DFT results

Task: estimate the PBEsol on HSE06 geometries result for a vacancy of Ti in tetragonal SrTiO3 [I4/mcm] (charge -1, spin 1/2, about C1 symmetry, nucleus: Sr with 12 O at 2.50 to 2.94 Å, 2.5 Å from the atom with the most spin) (remark: this charge is never the stable one; the state is in doubt; some of the distortion may be the host's own; the sign means little, as η is near 1).
Answer: ⁸⁷Sr quadrupole coupling e²Qq/h -22.0 MHz